Calculated properties

## reconstructed bare m-HfO2 (001), with O swapped for 2 Br at 2.8 nm⁻², recoil ejection of HfBr2 from the surface, HfBr2 kicked as a unit along the outward surface normal, shared ligands included, bound by 3 Hf-O and 2 Br-Hf bonds, Hf 2.47 Å below the topmost atom, 1.06 nm² supercell, T = 0 K
r2SCAN+rVV10 on r2SCAN geometries results
remark: not checked against measurements
frozen-atom removal energy (to take neutral HfBr2 far away with every atom frozen): 15.40 eV

## stibnite diantimony trisulfide, Ag dopant on a Sb site, substitutional on Wyckoff letter c (multiplicity 4), sulfur coordination number 6, mean neighbour distance 2.84 Å
r2SCAN+rVV10 with HSE06 band edges results
remark: a charge may not be stable; unreliable, as a larger cell changes the relaxation energy greatly
relaxation energy (electron capture at charge -1): 0.34 eV
mean phonon energy (electron capture at charge -1): 23 meV

## amorphous In-Zn oxide (In:Zn = 2:1), O atom (bonded to 4 In; 3.98 Å from the defect) at an O vacancy (charge +2; the missing O was bonded to 3 In and 1 Zn; nearest metals Zn at 2.0 Å, In at 2.4 Å, In at 2.5 Å, In at 2.6 Å and In at 3.3 Å)
r²SCAN results
remark: not checked against measurements; a learned potential made the glass; without the cell's charged background, about 0.2 eV higher per unit of positive charge; with the core hole its sign may differ
initial-state O 1s binding-energy shift (relative to its element's mean in the defect-free film): 0.26 eV
initial-state O 1s binding-energy shift (relative to the same atom without the defect): 0.14 eV

## NH2NH on EtCp-precovered Ru(10-15) (1.8 EtCp/nm²), 1.69 nm² of surface per periodic cell
optB88-vdW//rev-vdW-DF2 results
remark: the same calculation in rev-vdW-DF2 missed its lab check on clean surfaces
formation energy (against NH3(g) and H2(g)): 0.18 eV

## GaN (P63mc) with As on 2.78% of the N sites (1.2×10²¹ cm⁻³), periodic array of neutral dopants, at the undoped r2SCAN lattice, no spin-orbit coupling
TASK on r2SCAN geometries results
remark: not checked against measurements; the valence band edge is ill-defined
shift on doping of the lowest level into which the valence band edge splits: -0.199 eV
spectral weight of the lowest level into which the valence band edge splits: 60 %
shift on doping of the second-lowest level into which the valence band edge splits: 0.559 eV
spectral weight of the second-lowest level into which the valence band edge splits: 35 %

## Si on Hf's site near the interface of monoclinic HfO2(001) on amorphous SiO2, 0.4 Å into the monoclinic HfO2 from interface 2, at a site bonded to 7 O, Fermi level at the VBM of monoclinic HfO2, against Si and hcp Hf
HISS results
remark: one site in one model; includes a wider rearrangement of the stack; not converged with the cell's size; a hybrid's energy for a metal is a doubtful reference; not checked against measurements
formation energy (charge -2): 14.98 eV

## m-zirconium(IV) oxide, Rh dopant on a Zr site, charge +1, spin 1, about C1 symmetry, nucleus: Zr with 7 O at 2.03 to 2.32 Å, 3.45 Å from the atom with the most spin
HSE06 results
remark: hardly checked against measurements for such a metal; the isotropic part lacks core polarization
axial ⁹¹Zr hyperfine coupling b (A∥ = a + 2b): -0.72 MHz

## the gas-phase abstraction Rh(MeCp)(chd) + OH → Rh(cyclo[C(CH2)CHCHCHCH])(chd) + H2O, chd: 1,3-cyclohexadiene
PBE0-D3(BJ)//ωB97X-D3(BJ) results
remark: the same calculation in ωB97M-V missed its lab check on transition metals' reaction enthalpies
reaction enthalpy at 298 K: -110.5 kJ/mol

## gas-phase dissociative ionization e⁻ + SbCl2(OtBu) → SbCl(OtBu) + Cl⁺ + 2 e⁻
B2GP-PLYP-D3(BJ)//ωB97X-D3(BJ) results
remark: not checked against measurements
thermochemical threshold energy at 0 K: 16.36 eV

## nickel (space group Fm-3m), Sn solute substituting for Ni at the edge dislocation with Burgers vector 1/2⟨110⟩, b = 1/2⟨110⟩, line direction ⟨112⟩, slip plane (111), defect spacing of 8.7 Å along the line
RPBE results
remark: the same calculation in r2SCAN missed its lab check
binding energy to the dislocation (positive if they attract): 0.55 eV

## TiC (space group Fm-3m), P trapped at a vacancy of C, P next to 6 Ti, including the vacancy's formation, P taken from P2 gas, removed C referred to the pure element
r²SCAN results
remark: not checked against measurements
solution energy (without zero-point energy): 0.11 eV
solution energy (with zero-point energy): 0.17 eV

## amorphous In-Ga-Zn-O (In:Ga:Zn = 1:4:1), Ga atom (neighbours O at 1.80, 1.83 and 1.93 Å; H at 1.62 Å; nearest metal Ga at 3.08 Å; 1.62 Å from the defect) at an O vacancy holding one H (charge +1; as H on metal; the missing O was bonded to 1 In, 2 Ga and 1 Zn; nearest metals Ga at 1.8 Å, Zn at 2.1 Å, Ga at 2.3 Å, In at 2.4 Å and Ga at 3.5 Å)
LAK on r2SCAN geometries results
remark: such values missed their lab check; a learned potential made the glass
quadrupole coupling C_Q of ⁷¹Ga: 18.3 MHz
field-gradient asymmetry η: 0.72